Calculated properties

With r2SCAN+rVV10, we obtain for the PrPt2 (110) [Fd-3m]/YF3 (010) [Pnma] interface (remark: this method failed a lab check: work of separation) an interface separation energy of 0.971 J/m2.